Simulation summary

r2SCAN+rVV10 run on LaTl₂CsCl₆ (No. 146) finished: abs(CQ) for La = 6.68 MHz, highest pure quadrupole resonance frequency of lanthanum = 1.43 MHz
r2SCAN+rVV10 run on Y4BiAsTe2 (P2/m) finished: abs(CQ) for As = 7.84 MHz, highest pure quadrupole resonance frequency of arsenic = 4.34 MHz
r2SCAN run on GaAgGeO₄ (No. 82) finished: abs(CQ) for O = 5.66 MHz, highest pure quadrupole resonance frequency of oxygen = 1.55 MHz
r2SCAN run on Sc₄GeBiSe₂ (No. 10) finished: abs(CQ) for Bi = 42.7 MHz, highest pure quadrupole resonance frequency of bismuth = 6.66 MHz
r2SCAN run on PtPdLaSr (No. 38) finished: abs(CQ) for La = 29.9 MHz, highest pure quadrupole resonance frequency of lanthanum = 6.30 MHz, electric field gradient (EFG) Vzz at palladium nuclei = 6.41 ×10²¹ V/m², palladium electric field gradient (EFG) asymmetry parameter = 0.81, abs(CQ) for Pd = 102 MHz, highest pure quadrupole resonance frequency of palladium = 27.9 MHz
r2SCAN run on AlGaPd₂Sr (No. 129) finished: abs(CQ) for Ga = 11.2 MHz, highest pure quadrupole resonance frequency of gallium = 5.62 MHz, electric field gradient (EFG) Vzz at aluminum nuclei = -0.28 ×10²¹ V/m², aluminum electric field gradient (EFG) asymmetry parameter = 0.00, abs(CQ) for Al = 1.00 MHz, highest pure quadrupole resonance frequency of aluminum = 0.301 MHz
r2SCAN run on GdAsO3 (P21/c) finished: abs(CQ) for As = 204 MHz, highest pure quadrupole resonance frequency of arsenic = 102 MHz
r2SCAN run on Mg₃BaGeN₄ (No. 8) finished: abs(CQ) for Ge = 49.4 MHz, highest pure quadrupole resonance frequency of germanium = 8.23 MHz
r2SCAN run on Cr₂AsSe (No. 187) finished: abs(CQ) for As = 7.95 MHz, highest pure quadrupole resonance frequency of arsenic = 3.98 MHz, electric field gradient (EFG) Vzz at selenium nuclei = 2.87 ×10²¹ V/m², selenium electric field gradient (EFG) asymmetry parameter = 0.00
r2SCAN run on Al₅La₃S₁₂ (No. 230) finished: abs(CQ) for S = 10.5 MHz, highest pure quadrupole resonance frequency of sulfur = 5.60 MHz
r2SCAN+rVV10 run on CsRbCdCl4 (I4mm) finished: abs(CQ) for Rb = 2.44 MHz, highest pure quadrupole resonance frequency of rubidium = 1.22 MHz, electric field gradient (EFG) Vzz at cadmium nuclei = -3.63 ×10²¹ V/m², cadmium electric field gradient (EFG) asymmetry parameter = 0.00
r2SCAN run on Al₃ZnAg₄Ca₂ (No. 115) finished: abs(CQ) for Zn = 4.70 MHz, highest pure quadrupole resonance frequency of zinc = 1.41 MHz
r2SCAN run on AlGaAu₂Eu (No. 129) finished: abs(CQ) for Ga = 2.66 MHz, highest pure quadrupole resonance frequency of gallium = 1.33 MHz, electric field gradient (EFG) Vzz at aluminum nuclei = -0.59 ×10²¹ V/m², aluminum electric field gradient (EFG) asymmetry parameter = 0.01, abs(CQ) for Al = 2.08 MHz, highest pure quadrupole resonance frequency of aluminum = 0.624 MHz
r2SCAN+rVV10 run on bismuth sulfochloride (No. 62) finished: abs(CQ) for S = 5.61 MHz, highest pure quadrupole resonance frequency of sulfur = 2.86 MHz, electric field gradient (EFG) Vzz at chlorine nuclei = -4.68 ×10²¹ V/m², chlorine electric field gradient (EFG) asymmetry parameter = 0.68, abs(CQ) for Cl = 9.24 MHz, highest pure quadrupole resonance frequency of chlorine = 4.96 MHz
r2SCAN run on AlPdNi₄As (No. 123) finished: abs(CQ) for Al = 0.430 MHz, highest pure quadrupole resonance frequency of aluminum = 0.129 MHz, electric field gradient (EFG) Vzz at arsenic nuclei = 3.26 ×10²¹ V/m², arsenic electric field gradient (EFG) asymmetry parameter = 0.00, abs(CQ) for As = 24.5 MHz, highest pure quadrupole resonance frequency of arsenic = 12.3 MHz
r2SCAN run on GaPd₂Sc₂ (No. 71) finished: abs(CQ) for Pd = 249 MHz, highest pure quadrupole resonance frequency of palladium = 74.2 MHz, electric field gradient (EFG) Vzz at gallium nuclei = 8.04 ×10²¹ V/m², gallium electric field gradient (EFG) asymmetry parameter = 0.76, abs(CQ) for Ga = 33.2 MHz, highest pure quadrupole resonance frequency of gallium = 18.1 MHz
r2SCAN run on Pd₆Ca₂GeB (No. 166) finished: abs(CQ) for Pd = 114 MHz, highest pure quadrupole resonance frequency of palladium = 33.5 MHz, electric field gradient (EFG) Vzz at germanium nuclei = -16.3 ×10²¹ V/m², germanium electric field gradient (EFG) asymmetry parameter = 0.00, abs(CQ) for Ge = 77.4 MHz, highest pure quadrupole resonance frequency of germanium = 12.9 MHz
r2SCAN run on NbCoPt2 (P4/mmm) finished: abs(CQ) for Co = 25.6 MHz, highest pure quadrupole resonance frequency of cobalt = 5.48 MHz
r2SCAN+rVV10 run on BaLi₂GeTeS₃ (No. 8) finished: abs(CQ) for Ba = 13.0 MHz, highest pure quadrupole resonance frequency of barium = 7.38 MHz, electric field gradient (EFG) Vzz at germanium nuclei = 1.72 ×10²¹ V/m², germanium electric field gradient (EFG) asymmetry parameter = 0.59, abs(CQ) for Ge = 8.16 MHz, highest pure quadrupole resonance frequency of germanium = 1.32 MHz
r2SCAN+rVV10 run on C5H6ClN3O (Pnma) finished: abs(CQ) for Cl = 67.9 MHz, highest pure quadrupole resonance frequency of chlorine = 34.3 MHz
r2SCAN+rVV10 run on HfSrTe₃ (No. 62) finished: abs(CQ) for Hf = 676 MHz, highest pure quadrupole resonance frequency of hafnium = 145 MHz
r2SCAN run on Zr6NiS2 (P-62m) finished: abs(CQ) for S = 2.59 MHz, highest pure quadrupole resonance frequency of sulfur = 1.30 MHz
r2SCAN+rVV10 run on PdCsI₂Br₆ (No. 5) finished: abs(CQ) for I = 2713 MHz, highest pure quadrupole resonance frequency of iodine = 814 MHz
r2SCAN+rVV10 run on Zn₂EuSb₂ (No. 164) finished: abs(CQ) for Zn = 2.01 MHz, highest pure quadrupole resonance frequency of zinc = 0.602 MHz, electric field gradient (EFG) Vzz at antimony nuclei = -6.27 ×10²¹ V/m², antimony electric field gradient (EFG) asymmetry parameter = 0.00, abs(CQ) for Sb = 82.4 MHz, highest pure quadrupole resonance frequency of antimony = 24.7 MHz